1. the gas-phase reaction HfBr3 → HfBr2 + Br: a collision-limit estimate on CCSD(T)//PBE0-D3(BJ) with Lindemann falloff (remark: not checked against measurements) log10 of an upper bound on the rate constant in s⁻¹ (300 °C, in 100 Pa of N2) -24.5
2. gas-phase reaction Rh(EtCp)(cod) → Rh(EtCp) + cod, cod: 1,5-cyclooctadiene: a collision-limit estimate on ωB97M-V//PBE0-D3(BJ) with Lindemann falloff (remark: not checked against measurements; unsure, as CCSD(T) disagrees; the products need a change of spin) log10 of an upper bound on the rate constant in s⁻¹ (300 °C, in 100 Pa of N2) -9.0
3. gas-phase reaction cyclo[C(CH2)CHCHCHCH] → cyclo[C(CH)CHCHCHCH] + H: a collision-limit estimate on ωB97M-V//PBE0-D3(BJ) with Lindemann falloff (remark: not checked against measurements) log10 of an upper bound on the rate constant in s⁻¹ (300 °C, in 100 Pa of N2) -25.6
4. gas-phase reaction AlH(CH3)F → Al(CH3)F + H: a collision-limit estimate on ωB97M-V//PBE0-D3(BJ) with Lindemann falloff (remark: not checked against measurements) log10 of an upper bound on the rate constant in s⁻¹ (300 °C, in 100 Pa of N2) -16.4
5. the gas-phase reaction BF3 → BF2 + F: a collision-limit estimate on ωB97M(2)//PBE0-D3(BJ) with Lindemann falloff (remark: not checked against measurements) log10 of an upper bound on the rate constant in s⁻¹ (300 °C, in 100 Pa of N2) -50.4
6. gas-phase reaction NO → N + O: a collision-limit estimate on ωB97M(2)//PBE0-D3(BJ) with Lindemann falloff (remark: not checked against measurements) log10 of an upper bound on the rate constant in s⁻¹ (300 °C, in 100 Pa of N2) -49.7
7. gas-phase reaction AlH2I → AlH2 + I: a collision-limit estimate on ωB97M(2)//PBE0-D3(BJ) with Lindemann falloff (remark: not checked against measurements) log10 of an upper bound on the rate constant in s⁻¹ (300 °C, in 100 Pa of N2) -20.0
8. the gas-phase reaction Al(dmap)(CH3)2 → Al(CH3NCH2CH(CH3)O)(CH3)2 + CH3, dmap: 1-dimethylamino-2-propoxide: a collision-limit estimate on CCSD(T)//PBE0-D3(BJ) with Lindemann falloff (remark: not checked against measurements) log10 of an upper bound on the rate constant in s⁻¹ (300 °C, in 100 Pa of N2) -10.4
9. gas-phase reaction MoOCl → MoCl + O: a collision-limit estimate on CCSD(T)//PBE0-D3(BJ) with Lindemann falloff (remark: not checked against measurements) log10 of an upper bound on the rate constant in s⁻¹ (300 °C, in 100 Pa of N2) -45.4
10. gas-phase reaction SiCl3N(C(CH3)(NCH(CH3)2))(CH(CH3)2) → SiCl3N(C(CH3)(NCHCH3))(CH(CH3)2) + CH3: a collision-limit estimate on PBE0-D3(BJ) with Lindemann falloff (remark: not checked against measurements) log10 of an upper bound on the rate constant in s⁻¹ (300 °C, in 100 Pa of N2) -7.9
11. gas-phase reaction vtms → Si(CH3)3 + CH2CH, vtms: vinyltrimethylsilane, SiC5H12: a collision-limit estimate on PBE0-D3(BJ) with Lindemann falloff (remark: not checked against measurements) log10 of an upper bound on the rate constant in s⁻¹ (300 °C, in 100 Pa of N2) -17.5
12. gas-phase reaction SiH3OCH3 → SiH2OCH3 + H: a collision-limit estimate on PBE0-D3(BJ) with Lindemann falloff (remark: not checked against measurements) log10 of an upper bound on the rate constant in s⁻¹ (300 °C, in 100 Pa of N2) -16.3